DFT results

[r2SCAN with half a core hole] amorphous oxide with a metal composition of In:Ga:Zn = 1:3:2, O atom (neighbours Ga at 1.89 Å (which has 4 O), Zn at 1.93 Å (3 O), Ga at 1.96 Å (5 O); 2.99 Å from the defect) at an O vacancy (charge 0; the missing O was bonded to 2 Ga and 1 Zn; nearest metals Ga at 1.5 Å, Ga at 1.6 Å, Zn at 1.9 Å, Ga at 3.5 Å and Zn at 3.5 Å), broadened by 1 eV, energy scale aligned to the experimental peak of ZnO (remark: such values missed their lab check; a learned potential made the glass): E_onset (O K-edge, σ = 0.25 Mb) = 531.34 eV, O K-edge XAS centroid (528–548 eV) = 538.77 eV, location of the 1st of 5 maxima in the O K-edge absorption cross-section = 531.9 eV, photon energy of O K-edge absorption peak 2 of 5 = 535.0 eV, oxygen K-edge NEXAFS peak position (3rd peak out of 5) = 537.3 eV, position of the 4th of 5 absorption peaks at the O K edge = 539.7 eV
[r2SCAN with half a core hole] amorphous indium-zinc oxide (1:5 In:Zn), O atom (neighbours Zn at 1.93 Å (which has 4 O), Zn at 2.00 Å (4 O), In at 2.10 Å (5 O), Zn at 2.16 Å (5 O); 2.53 Å from the defect) at an O vacancy (charge +2; the missing O was bonded to 3 In and 2 Zn; nearest metals In at 2.5 Å, In at 2.5 Å, Zn at 2.5 Å, In at 2.6 Å and Zn at 2.7 Å), broadened by 1 eV, energy scale aligned to the experimental peak of ZnO (remark: such values missed their lab check; a learned potential made the glass): E_onset (O K-edge, σ = 0.25 Mb) = 531.37 eV, O K-edge XAS centroid (528–548 eV) = 538.48 eV, location of the 1st of 2 maxima in the O K-edge absorption cross-section = 536.8 eV, photon energy of O K-edge absorption peak 2 of 2 = 545.6 eV
[LAK with a full core hole on r2SCAN geometries] InGaZnO₄ in a low-density amorphous state at 4.75 g/cm³, O atom (neighbours Ga at 1.83 Å (which has 4 O), Ga at 1.93 Å (5 O), Ga at 1.99 Å (5 O); 2.71 Å from the defect) at an O vacancy (charge +2; the missing O was bonded to 1 In and 2 Ga; nearest metals In at 2.0 Å, Ga at 2.7 Å, Ga at 3.0 Å, Ga at 3.2 Å and Ga at 3.7 Å), broadened by 1 eV, energy scale aligned to the experimental peak of ZnO (remark: such values missed their lab check; a learned potential made the glass; includes a lasting rearrangement of the glass): E_onset (O K-edge, σ = 0.25 Mb) = 532.08 eV, O K-edge XAS centroid (528–548 eV) = 538.86 eV, location of the 1st of 4 maxima in the O K-edge absorption cross-section = 534.9 eV, photon energy of O K-edge absorption peak 2 of 4 = 537.0 eV, oxygen K-edge NEXAFS peak position (3rd peak out of 4) = 540.4 eV, position of the 4th of 4 absorption peaks at the O K edge = 546.0 eV
[r2SCAN with a full core hole] amorphous In-Ga-Zn oxide (In:Ga:Zn = 2:2:1), O atom (neighbours Zn at 1.90 Å (which has 3 O), In at 2.05 Å (5 O), Zn at 2.09 Å (4 O)), defect-free, quenched sample 7, 1 eV broadening, energy scale calibrated to ZnO's measured peak (remark: such values missed their lab check; a learned potential made the glass): E_onset (O K-edge, σ = 0.25 Mb) = 530.99 eV, O K-edge XAS centroid (528–548 eV) = 538.33 eV, location of the 1st of 4 maxima in the O K-edge absorption cross-section = 533.0 eV, photon energy of O K-edge absorption peak 2 of 4 = 536.5 eV, oxygen K-edge NEXAFS peak position (3rd peak out of 4) = 539.0 eV, position of the 4th of 4 absorption peaks at the O K edge = 545.5 eV
[LAK with a full core hole on r2SCAN geometries] amorphous gallium-zinc oxide (1:2 Ga:Zn), O atom (neighbours Ga at 1.86 Å (which has 4 O), Ga at 1.91 Å (5 O), Zn at 1.94 Å (4 O)), defect-free quenched configuration #6, spectral broadening 1 eV, measured ZnO peak used as the energy calibration standard (remark: such values missed their lab check; a learned potential made the glass): E_onset (O K-edge, σ = 0.25 Mb) = 532.60 eV, O K-edge XAS centroid (528–548 eV) = 538.64 eV, location of the 1st of 2 maxima in the O K-edge absorption cross-section = 534.8 eV, photon energy of O K-edge absorption peak 2 of 2 = 536.9 eV
[r2SCAN with a full core hole] amorphous gallium-zinc oxide (2:1 Ga:Zn), mean spectrum of 8 random O atoms, defect-free quenched configuration #2, spectral broadening 1 eV, measured ZnO peak used as the energy calibration standard (remark: such values missed their lab check; a learned potential made the glass): E_onset (O K-edge, σ = 0.25 Mb) = 532.47 eV, O K-edge XAS centroid (528–548 eV) = 538.69 eV, energy position E_max of the only O K-edge XAS maximum = 535.0 eV
[r2SCAN with half a core hole] amorphous gallium-zinc oxide (1:1 Ga:Zn), O atom (neighbours Ga at 1.80 Å (which has 4 O), Zn at 1.91 Å (4 O), Zn at 1.95 Å (5 O)), defect-free quenched configuration #6, spectral broadening 1 eV, measured ZnO peak used as the energy calibration standard (remark: such values missed their lab check; a learned potential made the glass): E_onset (O K-edge, σ = 0.25 Mb) = 532.14 eV, O K-edge XAS centroid (528–548 eV) = 539.11 eV, location of the 1st of 3 maxima in the O K-edge absorption cross-section = 535.1 eV, photon energy of O K-edge absorption peak 2 of 3 = 541.1 eV, oxygen K-edge NEXAFS peak position (3rd peak out of 3) = 545.6 eV
[r2SCAN with half a core hole] amorphous indium-gallium oxide (3:1 In:Ga), O atom (neighbours Ga at 1.87 Å (which has 5 O), Ga at 1.92 Å (4 O), In at 2.33 Å (6 O), In at 2.45 Å (6 O); 1.84 Å from the defect) at an O vacancy (charge +2; the missing O was bonded to 3 In and 1 Ga; nearest metals In at 2.1 Å, Ga at 2.4 Å, In at 2.5 Å, In at 2.7 Å and Ga at 3.3 Å), broadened by 1 eV, energy scale aligned to the experimental peak of ZnO (remark: such values missed their lab check; a learned potential made the glass): E_onset (O K-edge, σ = 0.25 Mb) = 531.98 eV, O K-edge XAS centroid (528–548 eV) = 538.99 eV, location of the 1st of 3 maxima in the O K-edge absorption cross-section = 534.1 eV, photon energy of O K-edge absorption peak 2 of 3 = 538.9 eV, oxygen K-edge NEXAFS peak position (3rd peak out of 3) = 542.6 eV
[r2SCAN with a full core hole] amorphous oxide with a metal composition of In:Ga:Zn = 2:3:1, O atom (neighbours Ga at 1.84 Å (which has 5 O), Ga at 1.87 Å (4 O)), defect-free quenched configuration #5, spectral broadening 1 eV, measured ZnO peak used as the energy calibration standard (remark: such values missed their lab check; a learned potential made the glass): E_onset (O K-edge, σ = 0.25 Mb) = 531.96 eV, O K-edge XAS centroid (528–548 eV) = 538.34 eV, location of the 1st of 3 maxima in the O K-edge absorption cross-section = 534.3 eV, photon energy of O K-edge absorption peak 2 of 3 = 542.2 eV, oxygen K-edge NEXAFS peak position (3rd peak out of 3) = 544.4 eV
[r2SCAN with half a core hole] amorphous In-Zn oxide (In:Zn = 1:2), O atom (of a hydroxyl; neighbours Zn at 2.07 Å (which has 4 O), In at 2.16 Å (5 O), In at 2.20 Å (6 O); H at 0.966 Å; 0.97 Å from the defect) at interstitial H (charge +1; as a hydroxyl; nearest metals Zn at 2.5 Å, Zn at 2.6 Å, In at 2.6 Å, In at 2.6 Å and Zn at 2.8 Å), 1 eV broadening, energy scale calibrated to ZnO's measured peak (remark: such values missed their lab check; a learned potential made the glass): E_onset (O K-edge, σ = 0.25 Mb) = 533.77 eV, O K-edge XAS centroid (528–548 eV) = 540.10 eV, location of the 1st of 2 maxima in the O K-edge absorption cross-section = 535.8 eV, photon energy of O K-edge absorption peak 2 of 2 = 539.0 eV
[LAK with a full core hole on r2SCAN geometries] amorphous indium-gallium oxide (2:1 In:Ga), O atom (neighbours Ga at 1.91 Å (which has 6 O), Ga at 1.93 Å (5 O), In at 2.16 Å (5 O)), defect-free quenched configuration #2, spectral broadening 1 eV, measured ZnO peak used as the energy calibration standard (remark: such values missed their lab check; a learned potential made the glass): E_onset (O K-edge, σ = 0.25 Mb) = 531.96 eV, O K-edge XAS centroid (528–548 eV) = 538.99 eV, location of the 1st of 2 maxima in the O K-edge absorption cross-section = 534.0 eV, photon energy of O K-edge absorption peak 2 of 2 = 539.5 eV